Formula	Symmetry	System	Functional	min. optical phonon freq. at Γ (imag. as negative) [cm⁻¹]
VW₂	I4/mmm, no. 139	[001], [110] shear strain component = +3%	DFT (PBEsol)	165.2